Relaxed structures from a DFT study of the step N-HfCl2(NH2)* + NH3 → N-HfCl(NH2)2* + HCl (earlier: HfCl4 binds at N-H and loses Cl as HCl, then NH3 replaces the grafted group's Cl with NH2, releasing HCl) on β-Si3N4(0001) with 6.0 NH2 and 6.0 NH per nm²

They can include metastable forms, forms that only their symmetry keeps from distorting, and reference structures, such as a clean host or a free molecule. Many lattices were held, and may come from another functional. Learned potentials proposed many of the starting structures, and made any amorphous part.

A slab (2 Cl, 46 H, 1 Hf, 70 N and 45 Si atoms), relaxed in r2SCAN+rVV10 with the first 60 atoms held:
164
Lattice="13.1581 0 0 -6.5791 11.3953 0 0 0 21" pbc="T T F"
H 10.907 0.976 4.75
H 6.859 1.361 4.75
H 1.971 1.461 4.75
H 4.328 4.775 4.75
H 0.28 5.159 4.75
H 8.55 5.26 4.75
H -2.251 8.573 4.75
H 6.859 8.958 4.75
H 1.971 9.058 4.75
H 4.546 1.866 5.11
H -0.657 2.727 5.11
H 9.268 3.005 5.109
H -2.033 5.664 5.11
H 5.922 6.525 5.11
H 2.69 6.803 5.109
H 4.546 9.463 5.11
H -0.657 10.323 5.11
H -3.89 10.602 5.109
N 8.772 0 5.947
Si 10.487 0.212 5.947
Si 7.731 1.378 5.947
Si 1.52 2.207 5.947
N -0.203 2.392 5.947
N 4.609 2.426 5.947
N 8.752 2.779 5.947
N 2.193 3.798 5.947
Si 3.908 4.011 5.947
Si 1.152 5.177 5.947
Si 8.099 6.006 5.947
N -1.97 6.225 5.947
N 6.376 6.19 5.947
N 2.173 6.577 5.947
N -4.386 7.597 5.947
Si -2.672 7.809 5.947
Si 7.731 8.975 5.947
Si 1.52 9.804 5.947
N -0.203 9.989 5.947
N 4.609 10.023 5.947
N -4.406 10.375 5.947
N 4.386 0 7.399
N 10.985 1.02 7.399
N 1.97 1.372 7.399
N 6.782 1.406 7.399
Si 5.059 1.591 7.399
Si -1.152 2.42 7.399
Si 9.251 3.586 7.399
N -2.193 3.798 7.399
N 4.406 4.818 7.399
N 0.203 5.205 7.399
N 8.549 5.171 7.399
Si -1.52 5.39 7.399
Si 5.427 6.218 7.399
Si 2.672 7.384 7.399
N 4.386 7.597 7.399
N -2.173 8.617 7.399
N 1.97 8.969 7.399
N 6.782 9.003 7.399
Si 5.059 9.188 7.399
Si -1.152 10.017 7.399
Si -3.908 11.183 7.399
Si 7.74 1.39 8.844
N 4.614 2.415 8.845
N 6.36 6.177 8.845
N 2.183 6.582 8.842
Si -2.669 7.803 8.843
Si 7.735 8.975 8.844
Si 1.51 9.811 8.834
N -0.215 9.993 8.849
N 4.617 10.011 8.844
N -4.405 10.383 8.846
N 8.777 0.005 8.863
Si 10.497 0.205 8.851
Si 1.508 2.21 8.857
N -0.219 2.402 8.851
N 8.759 2.795 8.852
N 2.191 3.799 8.875
Si 3.91 4.001 8.852
Si 1.154 5.186 8.855
Si 8.085 6.003 8.851
N -1.958 6.219 8.854
N 8.773 7.591 8.864
N 11.001 1.013 10.301
N 1.961 1.388 10.32
N 6.783 1.394 10.292
Si 5.064 1.579 10.299
Si -1.162 2.427 10.318
Si 9.238 3.603 10.322
N 4.412 4.789 10.311
N 0.215 5.227 10.314
N 8.535 5.178 10.306
Si -1.502 5.413 10.332
Si 5.422 6.191 10.311
Si 2.672 7.389 10.3
N -2.203 8.642 10.283
N 6.778 8.949 10.278
N 2.002 8.975 10.264
Si 5.072 9.163 10.29
Si -1.147 10.021 10.33
Si -3.922 11.194 10.306
N 4.376 0.002 10.385
N -2.199 3.819 10.431
N 4.387 7.578 10.403
Si 7.731 1.319 11.731
N -0.171 2.437 11.714
N 4.57 2.444 11.697
N 8.711 2.723 11.702
N 6.422 6.189 11.696
N -1.974 6.324 11.721
N 2.156 6.56 11.703
Si -2.701 7.863 11.727
Si 7.694 8.956 11.747
Si 1.529 9.817 11.683
N -0.161 9.977 11.709
N 4.603 10.054 11.673
N -4.488 10.355 11.687
Si 10.497 0.223 11.757
Si 1.523 2.231 11.773
Si 3.896 4.022 11.778
Si 1.142 5.181 11.782
Si 8.12 6.008 11.768
N 2.221 11.38 11.833
N 2.193 3.814 11.896
N 8.76 7.606 11.883
H 4.306 1.801 12.439
H 9.469 2.669 12.386
H -0.499 3.154 12.367
H -2.349 5.696 12.433
H 2.909 6.514 12.391
H 6.057 6.83 12.399
H 4.386 9.432 12.444
H -4.725 11.043 12.421
H -3.042 9.692 12.906
N -2.347 8.95 13.095
N 6.781 1.113 13.19
N 10.864 1.1 13.188
N 1.861 1.296 13.199
N 4.324 4.913 13.19
N 0.165 5.081 13.199
N 8.713 5.211 13.174
N 6.735 8.906 13.185
H 6.014 1.77 13.292
N 1.76 9.125 13.256
H 11.819 1.366 13.377
H 8.412 4.265 13.359
H 5.304 5.077 13.372
H 1.624 8.13 13.39
H 6.193 9.728 13.414
H 2.802 1.11 13.55
H -0.376 5.897 13.463
Hf -0.483 10.127 13.788
H 2.42 9.501 13.924
H 10.36 0.832 14.024
H 7.373 1.194 14.019
H 1.262 1.53 13.981
H 3.833 4.637 14.03
H 0.684 4.763 14.009
H 8.75 5.762 14.02
H -2.635 8.483 13.954
H 7.243 8.584 13.999
N -2.081 11.33 14.452
H -2.917 10.886 14.824
H 4.763 0.638 15.138
Cl -0.498 8.032 15.142
Cl 0.998 11.004 15.659

A slab (2 Cl, 46 H, 1 Hf, 70 N and 45 Si atoms), relaxed in rev-vdW-DF2 with the first 60 atoms held:
164
Lattice="13.1581 0 0 -6.5791 11.3953 0 0 0 21" pbc="T T F"
H 10.907 0.976 4.75
H 6.859 1.361 4.75
H 1.971 1.461 4.75
H 4.328 4.775 4.75
H 0.28 5.159 4.75
H 8.55 5.26 4.75
H -2.251 8.573 4.75
H 6.859 8.958 4.75
H 1.971 9.058 4.75
H 4.546 1.866 5.11
H -0.657 2.727 5.11
H 9.268 3.005 5.109
H -2.033 5.664 5.11
H 5.922 6.525 5.11
H 2.69 6.803 5.109
H 4.546 9.463 5.11
H -0.657 10.323 5.11
H -3.89 10.602 5.109
N 8.772 0 5.947
Si 10.487 0.212 5.947
Si 7.731 1.378 5.947
Si 1.52 2.207 5.947
N -0.203 2.392 5.947
N 4.609 2.426 5.947
N 8.752 2.779 5.947
N 2.193 3.798 5.947
Si 3.908 4.011 5.947
Si 1.152 5.177 5.947
Si 8.099 6.006 5.947
N -1.97 6.225 5.947
N 6.376 6.19 5.947
N 2.173 6.577 5.947
N -4.386 7.597 5.947
Si -2.672 7.809 5.947
Si 7.731 8.975 5.947
Si 1.52 9.804 5.947
N -0.203 9.989 5.947
N 4.609 10.023 5.947
N -4.406 10.375 5.947
N 4.386 0 7.399
N 10.985 1.02 7.399
N 1.97 1.372 7.399
N 6.782 1.406 7.399
Si 5.059 1.591 7.399
Si -1.152 2.42 7.399
Si 9.251 3.586 7.399
N -2.193 3.798 7.399
N 4.406 4.818 7.399
N 0.203 5.205 7.399
N 8.549 5.171 7.399
Si -1.52 5.39 7.399
Si 5.427 6.218 7.399
Si 2.672 7.384 7.399
N 4.386 7.597 7.399
N -2.173 8.617 7.399
N 1.97 8.969 7.399
N 6.782 9.003 7.399
Si 5.059 9.188 7.399
Si -1.152 10.017 7.399
Si -3.908 11.183 7.399
N 8.777 0.006 8.882
Si 10.5 0.211 8.868
Si 7.733 1.389 8.861
Si 1.512 2.204 8.873
N -0.219 2.404 8.864
N 4.612 2.415 8.857
N 8.761 2.794 8.864
N 2.191 3.799 8.893
Si 3.912 4.008 8.868
Si 1.147 5.184 8.872
Si 8.089 5.997 8.867
N -1.958 6.219 8.867
N 6.36 6.178 8.858
N 2.185 6.58 8.855
N 8.774 7.591 8.882
Si -2.666 7.81 8.859
Si 7.728 8.973 8.86
Si 1.514 9.806 8.85
N -0.215 9.995 8.863
N 4.616 10.011 8.856
N -4.407 10.384 8.859
N 11.008 1.011 10.331
N 6.781 1.398 10.321
Si 5.056 1.587 10.324
Si -1.153 2.43 10.345
Si 9.236 3.593 10.347
N 4.417 4.787 10.341
N 0.214 5.231 10.343
N 8.531 5.174 10.336
Si 5.432 6.193 10.337
Si 2.669 7.379 10.327
N -2.2 8.643 10.313
N 6.776 8.946 10.306
N 2.001 8.971 10.291
Si 5.065 9.168 10.314
Si -3.926 11.184 10.334
N 4.374 0.003 10.41
N 1.958 1.386 10.35
Si -1.508 5.42 10.357
N 4.387 7.577 10.428
Si -1.139 10.025 10.359
N -2.199 3.82 10.454
N 4.571 2.44 11.745
N 8.716 2.725 11.749
N 6.417 6.188 11.747
Si 1.533 9.808 11.727
N 4.605 10.049 11.72
N -4.487 10.355 11.735
Si 10.503 0.229 11.802
Si 7.722 1.321 11.775
Si 1.525 2.226 11.818
N -0.177 2.441 11.764
Si 3.902 4.03 11.825
Si 1.133 5.186 11.828
Si 8.123 5.998 11.814
N -1.971 6.319 11.768
N 2.159 6.566 11.753
Si -2.696 7.869 11.771
Si 7.684 8.954 11.792
N -0.165 9.978 11.758
N 2.193 3.816 11.945
N 8.76 7.604 11.931
N 2.222 11.38 11.879
H 9.494 2.652 12.425
H -0.5 3.182 12.409
H 2.931 6.504 12.435
H 6.056 6.859 12.44
H 4.294 1.783 12.483
H -2.373 5.681 12.473
H 4.36 9.41 12.481
H -4.73 11.059 12.469
H -3.056 9.707 12.956
N 6.771 1.116 13.249
N 10.86 1.122 13.241
N 4.322 4.934 13.246
N 8.735 5.2 13.227
N 6.717 8.889 13.24
N -2.348 8.964 13.152
N 1.861 1.281 13.254
H 5.999 1.782 13.349
N 0.147 5.069 13.254
N 1.764 9.115 13.313
H 11.82 1.405 13.427
H 8.442 4.241 13.408
H 5.309 5.11 13.428
H 1.636 8.109 13.444
H -0.403 5.888 13.525
H 6.164 9.714 13.473
H 2.808 1.107 13.623
Hf -0.479 10.139 13.847
H 1.239 1.506 14.033
H -2.638 8.484 14.015
H 2.429 9.5 13.985
H 10.357 0.839 14.086
H 7.376 1.204 14.082
H 3.83 4.643 14.093
H 0.682 4.751 14.067
H 8.752 5.757 14.082
H 7.241 8.572 14.058
N -2.082 11.339 14.541
H -2.92 10.883 14.919
H 4.766 0.65 15.235
Cl -0.5 8.046 15.214
Cl 1.038 11.019 15.707

A slab (1 Cl, 48 H, 1 Hf, 71 N and 45 Si atoms), relaxed in r2SCAN+rVV10 with the first 60 atoms held:
166
Lattice="13.1581 0 0 -6.5791 11.3953 0 0 0 21" pbc="T T F"
H 10.907 0.976 4.75
H 6.859 1.361 4.75
H 1.971 1.461 4.75
H 4.328 4.775 4.75
H 0.28 5.159 4.75
H 8.55 5.26 4.75
H -2.251 8.573 4.75
H 6.859 8.958 4.75
H 1.971 9.058 4.75
H 4.546 1.866 5.11
H -0.657 2.727 5.11
H 9.268 3.005 5.109
H -2.033 5.664 5.11
H 5.922 6.525 5.11
H 2.69 6.803 5.109
H 4.546 9.463 5.11
H -0.657 10.323 5.11
H -3.89 10.602 5.109
N 8.772 0 5.947
Si 10.487 0.212 5.947
Si 7.731 1.378 5.947
Si 1.52 2.207 5.947
N -0.203 2.392 5.947
N 4.609 2.426 5.947
N 8.752 2.779 5.947
N 2.193 3.798 5.947
Si 3.908 4.011 5.947
Si 1.152 5.177 5.947
Si 8.099 6.006 5.947
N -1.97 6.225 5.947
N 6.376 6.19 5.947
N 2.173 6.577 5.947
N -4.386 7.597 5.947
Si -2.672 7.809 5.947
Si 7.731 8.975 5.947
Si 1.52 9.804 5.947
N -0.203 9.989 5.947
N 4.609 10.023 5.947
N -4.406 10.375 5.947
N 4.386 0 7.399
N 10.985 1.02 7.399
N 1.97 1.372 7.399
N 6.782 1.406 7.399
Si 5.059 1.591 7.399
Si -1.152 2.42 7.399
Si 9.251 3.586 7.399
N -2.193 3.798 7.399
N 4.406 4.818 7.399
N 0.203 5.205 7.399
N 8.549 5.171 7.399
Si -1.52 5.39 7.399
Si 5.427 6.218 7.399
Si 2.672 7.384 7.399
N 4.386 7.597 7.399
N -2.173 8.617 7.399
N 1.97 8.969 7.399
N 6.782 9.003 7.399
Si 5.059 9.188 7.399
Si -1.152 10.017 7.399
Si -3.908 11.183 7.399
Si 7.739 1.389 8.846
N -0.218 2.402 8.85
N 4.615 2.414 8.846
N 8.761 2.794 8.85
Si 8.084 6.003 8.849
N 6.359 6.177 8.846
N 2.183 6.584 8.843
Si -2.67 7.803 8.842
Si 7.734 8.975 8.843
Si 1.509 9.81 8.837
N -0.215 9.991 8.849
N 4.617 10.011 8.843
N -4.405 10.382 8.845
N 8.776 0.005 8.863
Si 10.496 0.204 8.85
Si 1.509 2.209 8.857
N 2.191 3.8 8.877
Si 3.911 3.999 8.853
Si 1.155 5.188 8.854
N -1.958 6.219 8.854
N 8.772 7.591 8.864
N 11.004 1.012 10.3
N 1.963 1.387 10.319
N 6.786 1.4 10.296
Si 5.066 1.577 10.301
Si -1.16 2.425 10.317
Si 9.242 3.601 10.317
N 4.413 4.787 10.313
N 0.215 5.23 10.314
N 8.534 5.176 10.305
Si -1.502 5.412 10.33
Si 5.418 6.192 10.31
Si 2.67 7.394 10.302
N -2.204 8.638 10.285
N 2 8.978 10.27
N 6.777 8.95 10.277
Si 5.071 9.164 10.289
Si -1.144 10.017 10.336
Si -3.918 11.193 10.304
N 4.378 -0.001 10.379
N -2.196 3.819 10.427
N 4.386 7.579 10.402
Si 7.735 1.326 11.736
N -0.167 2.439 11.712
N 4.572 2.438 11.701
N 8.726 2.723 11.698
N 6.417 6.192 11.698
N -1.987 6.313 11.727
N 2.16 6.557 11.703
Si -2.707 7.86 11.726
Si 7.694 8.958 11.745
Si 1.513 9.82 11.691
N -0.17 9.972 11.715
N 4.602 10.052 11.674
N -4.481 10.351 11.685
Si 10.494 0.221 11.753
Si 1.527 2.224 11.776
Si 3.901 4.015 11.78
Si 1.152 5.177 11.774
Si 8.113 6.007 11.762
N 2.22 11.382 11.833
N 2.197 3.81 11.901
N 8.755 7.603 11.884
H 4.323 1.793 12.449
H 9.49 2.657 12.374
H -0.494 3.152 12.366
H -2.425 5.679 12.4
H 2.913 6.514 12.391
H 6.061 6.849 12.391
H 4.346 9.424 12.428
H -4.719 11.039 12.42
H -2.998 9.709 12.876
N -2.344 8.937 13.097
N 10.871 1.104 13.181
N 6.805 1.153 13.206
N 1.866 1.287 13.195
N 4.329 4.908 13.192
N 0.16 5.083 13.186
N 8.712 5.204 13.168
N 6.731 8.907 13.181
H 6.053 1.825 13.312
H 8.424 4.246 13.315
N 1.772 9.142 13.264
H 11.831 1.356 13.361
H 5.311 5.082 13.357
H -0.446 5.873 13.36
H 1.608 8.157 13.428
H 6.169 9.722 13.386
H 2.807 1.062 13.532
Hf -0.502 10.134 13.828
H 2.44 9.526 13.918
H 10.376 0.828 14.021
H 7.409 1.218 14.027
H 1.281 1.527 13.985
H 3.865 4.599 14.036
H 0.677 4.847 14.024
H 8.654 5.738 14.025
H -2.705 8.528 13.957
H 7.252 8.625 14.002
N 4.468 0.03 14.383
H -1.069 7.58 14.94
H -2.858 10.974 14.908
H 4.781 0.788 14.987
N -0.599 8.467 15.064
Cl 1.006 10.991 15.708
H -0.019 8.409 15.892

A slab (1 Cl, 48 H, 1 Hf, 71 N and 45 Si atoms), relaxed in rev-vdW-DF2 with the first 60 atoms held:
166
Lattice="13.1581 0 0 -6.5791 11.3953 0 0 0 21" pbc="T T F"
H 10.907 0.976 4.75
H 6.859 1.361 4.75
H 1.971 1.461 4.75
H 4.328 4.775 4.75
H 0.28 5.159 4.75
H 8.55 5.26 4.75
H -2.251 8.573 4.75
H 6.859 8.958 4.75
H 1.971 9.058 4.75
H 4.546 1.866 5.11
H -0.657 2.727 5.11
H 9.268 3.005 5.109
H -2.033 5.664 5.11
H 5.922 6.525 5.11
H 2.69 6.803 5.109
H 4.546 9.463 5.11
H -0.657 10.323 5.11
H -3.89 10.602 5.109
N 8.772 0 5.947
Si 10.487 0.212 5.947
Si 7.731 1.378 5.947
Si 1.52 2.207 5.947
N -0.203 2.392 5.947
N 4.609 2.426 5.947
N 8.752 2.779 5.947
N 2.193 3.798 5.947
Si 3.908 4.011 5.947
Si 1.152 5.177 5.947
Si 8.099 6.006 5.947
N -1.97 6.225 5.947
N 6.376 6.19 5.947
N 2.173 6.577 5.947
N -4.386 7.597 5.947
Si -2.672 7.809 5.947
Si 7.731 8.975 5.947
Si 1.52 9.804 5.947
N -0.203 9.989 5.947
N 4.609 10.023 5.947
N -4.406 10.375 5.947
N 4.386 0 7.399
N 10.985 1.02 7.399
N 1.97 1.372 7.399
N 6.782 1.406 7.399
Si 5.059 1.591 7.399
Si -1.152 2.42 7.399
Si 9.251 3.586 7.399
N -2.193 3.798 7.399
N 4.406 4.818 7.399
N 0.203 5.205 7.399
N 8.549 5.171 7.399
Si -1.52 5.39 7.399
Si 5.427 6.218 7.399
Si 2.672 7.384 7.399
N 4.386 7.597 7.399
N -2.173 8.617 7.399
N 1.97 8.969 7.399
N 6.782 9.003 7.399
Si 5.059 9.188 7.399
Si -1.152 10.017 7.399
Si -3.908 11.183 7.399
N 8.777 0.005 8.881
Si 10.499 0.211 8.867
Si 7.733 1.388 8.862
Si 1.513 2.204 8.873
N -0.217 2.405 8.862
N 4.613 2.414 8.858
N 8.763 2.793 8.862
N 2.191 3.8 8.895
Si 3.913 4.006 8.869
Si 1.148 5.186 8.87
Si 8.088 5.998 8.866
N -1.958 6.219 8.866
N 6.359 6.178 8.859
N 2.185 6.582 8.856
N 8.773 7.59 8.882
Si -2.667 7.81 8.859
Si 7.728 8.973 8.859
Si 1.513 9.805 8.853
N -0.216 9.993 8.863
N 4.616 10.011 8.855
N -4.406 10.382 8.858
N 11.011 1.01 10.329
N 1.96 1.384 10.349
N 6.785 1.404 10.325
Si 5.059 1.583 10.327
Si -1.15 2.428 10.343
Si 9.241 3.592 10.342
N 4.418 4.784 10.343
N 0.215 5.235 10.343
N 8.53 5.172 10.334
Si 5.427 6.193 10.337
Si 2.666 7.384 10.328
N -2.201 8.639 10.314
N 6.775 8.949 10.305
N 1.998 8.974 10.297
Si 5.064 9.168 10.313
Si -3.922 11.183 10.331
N 4.377 0 10.403
Si -1.508 5.418 10.355
N 4.385 7.578 10.427
Si -1.136 10.021 10.364
N -2.196 3.819 10.45
N 4.575 2.433 11.749
N 8.732 2.726 11.744
N 6.411 6.192 11.748
Si 1.515 9.812 11.734
N 4.604 10.046 11.721
N -4.478 10.351 11.732
Si 10.5 0.227 11.798
Si 7.728 1.327 11.779
Si 1.529 2.218 11.82
N -0.173 2.442 11.759
Si 3.907 4.021 11.826
Si 1.144 5.179 11.819
Si 8.115 5.998 11.807
N -1.986 6.307 11.774
N 2.163 6.562 11.753
Si -2.701 7.867 11.769
Si 7.685 8.957 11.789
N -0.175 9.977 11.763
N 2.198 3.811 11.948
N 8.755 7.602 11.931
N 2.221 11.381 11.878
H 9.516 2.64 12.412
H -0.493 3.181 12.407
H -2.452 5.667 12.44
H 2.937 6.501 12.433
H 6.062 6.88 12.431
H 4.317 1.775 12.495
H 4.313 9.402 12.462
H -4.723 11.057 12.466
H -3.009 9.727 12.92
N 10.865 1.125 13.235
N 1.864 1.271 13.248
N 4.326 4.929 13.248
N 0.142 5.067 13.239
N 8.733 5.194 13.221
N 6.714 8.889 13.235
N -2.343 8.952 13.152
N 6.802 1.156 13.266
N 1.773 9.13 13.318
H 11.83 1.398 13.411
H 6.046 1.838 13.373
H 8.455 4.223 13.364
H 5.315 5.118 13.413
H -0.487 5.852 13.411
H 6.136 9.703 13.444
H 1.621 8.133 13.476
H 2.812 1.06 13.608
Hf -0.498 10.149 13.888
H 1.248 1.493 14.033
H -2.716 8.532 14.014
H 2.444 9.522 13.98
H 10.374 0.832 14.083
H 7.421 1.229 14.088
H 3.859 4.607 14.098
H 0.668 4.836 14.084
H 8.661 5.733 14.085
H 7.249 8.611 14.061
N 4.471 0.053 14.466
H -1.069 7.59 15.021
H -2.849 10.989 15.012
H 4.791 0.823 15.067
N -0.607 8.492 15.149
Cl 1.053 10.998 15.756
H -0.037 8.443 15.996

A slab (1 Cl, 48 H, 1 Hf, 71 N and 45 Si atoms), relaxed in PBEsol with the first 60 atoms held:
166
Lattice="13.1581 0 0 -6.5791 11.3953 0 0 0 21" pbc="T T F"
H 10.907 0.976 4.75
H 6.859 1.361 4.75
H 1.971 1.461 4.75
H 4.328 4.775 4.75
H 0.28 5.159 4.75
H 8.55 5.26 4.75
H -2.251 8.573 4.75
H 6.859 8.958 4.75
H 1.971 9.058 4.75
H 4.546 1.866 5.11
H -0.657 2.727 5.11
H 9.268 3.005 5.109
H -2.033 5.664 5.11
H 5.922 6.525 5.11
H 2.69 6.803 5.109
H 4.546 9.463 5.11
H -0.657 10.323 5.11
H -3.89 10.602 5.109
N 8.772 0 5.947
Si 10.487 0.212 5.947
Si 7.731 1.378 5.947
Si 1.52 2.207 5.947
N -0.203 2.392 5.947
N 4.609 2.426 5.947
N 8.752 2.779 5.947
N 2.193 3.798 5.947
Si 3.908 4.011 5.947
Si 1.152 5.177 5.947
Si 8.099 6.006 5.947
N -1.97 6.225 5.947
N 6.376 6.19 5.947
N 2.173 6.577 5.947
N -4.386 7.597 5.947
Si -2.672 7.809 5.947
Si 7.731 8.975 5.947
Si 1.52 9.804 5.947
N -0.203 9.989 5.947
N 4.609 10.023 5.947
N -4.406 10.375 5.947
N 4.386 0 7.399
N 10.985 1.02 7.399
N 1.97 1.372 7.399
N 6.782 1.406 7.399
Si 5.059 1.591 7.399
Si -1.152 2.42 7.399
Si 9.251 3.586 7.399
N -2.193 3.798 7.399
N 4.406 4.818 7.399
N 0.203 5.205 7.399
N 8.549 5.171 7.399
Si -1.52 5.39 7.399
Si 5.427 6.218 7.399
Si 2.672 7.384 7.399
N 4.386 7.597 7.399
N -2.173 8.617 7.399
N 1.97 8.969 7.399
N 6.782 9.003 7.399
Si 5.059 9.188 7.399
Si -1.152 10.017 7.399
Si -3.908 11.183 7.399
Si 1.515 9.805 8.85
N 4.612 10.011 8.849
N 8.778 0.004 8.882
Si 10.499 0.211 8.86
Si 7.733 1.386 8.856
Si 1.515 2.206 8.867
N -0.215 2.407 8.857
N 4.612 2.418 8.852
N 8.764 2.788 8.856
N 2.192 3.802 8.894
Si 3.913 4.008 8.863
Si 1.148 5.186 8.864
Si 8.087 5.997 8.859
N -1.962 6.219 8.86
N 6.36 6.18 8.854
N 2.184 6.58 8.852
N 8.77 7.589 8.881
Si -2.671 7.808 8.851
Si 7.728 8.973 8.852
N -0.212 9.995 8.854
N -4.406 10.378 8.851
N 11.021 1.009 10.316
N 1.962 1.379 10.332
N 6.78 1.407 10.311
Si 5.055 1.585 10.316
Si -1.145 2.432 10.335
Si 9.244 3.585 10.334
N 4.426 4.786 10.331
N 0.209 5.238 10.33
N 8.529 5.164 10.32
Si -1.515 5.417 10.346
Si 5.43 6.199 10.33
Si 2.667 7.379 10.324
N -2.198 8.643 10.296
N 1.994 8.967 10.292
N 6.77 8.962 10.294
Si 5.058 9.169 10.304
Si -1.14 10.028 10.342
Si -3.919 11.18 10.318
N 4.375 0.003 10.386
N -2.195 3.817 10.444
N 4.384 7.579 10.421
N 4.566 2.433 11.737
N -0.165 2.451 11.75
N 8.745 2.708 11.732
N 6.419 6.218 11.738
N 2.172 6.549 11.747
Si -2.7 7.874 11.749
Si 1.507 9.814 11.721
N -0.178 9.991 11.735
N 4.58 10.038 11.713
N -4.468 10.351 11.723
Si 10.493 0.228 11.774
Si 7.725 1.319 11.76
Si 1.536 2.212 11.8
Si 3.903 4.023 11.805
Si 1.145 5.17 11.796
Si 8.123 6.009 11.78
N -2.007 6.303 11.761
Si 7.691 8.962 11.767
N 2.198 3.805 11.94
N 8.759 7.61 11.916
N 2.218 11.377 11.872
H 9.56 2.552 12.361
H -0.436 3.249 12.361
H -2.561 5.674 12.383
H 2.973 6.426 12.395
H 6.122 6.983 12.373
H 4.172 9.385 12.392
H -4.728 11.085 12.441
H 4.278 1.768 12.47
H -3.032 9.727 12.859
N -2.338 8.973 13.108
N 1.88 1.243 13.205
N 6.774 1.154 13.224
N 10.873 1.166 13.171
H 8.549 4.172 13.192
N 0.103 5.045 13.175
N 4.332 4.967 13.188
N 8.768 5.173 13.153
H -0.62 5.767 13.239
N 6.688 8.874 13.18
H 11.834 1.504 13.257
H 6.005 1.83 13.285
H 5.316 5.241 13.254
N 1.744 9.128 13.301
H 6.017 9.636 13.297
H 1.602 8.125 13.438
H 2.835 1.017 13.565
Hf -0.526 10.196 13.833
H 1.259 1.443 13.991
H -2.681 8.566 13.989
H 7.199 8.684 14.044
H 2.376 9.534 13.992
H 10.449 0.879 14.055
H 7.365 1.234 14.069
H 3.956 4.637 14.078
H 0.582 4.899 14.064
H 8.64 5.631 14.055
N 4.435 0.105 14.377
H 4.778 0.866 14.978
H -1.029 7.656 15.001
H -2.851 11.026 14.954
N -0.666 8.6 15.15
Cl 1.001 11.053 15.701
H -0.12 8.605 16.015
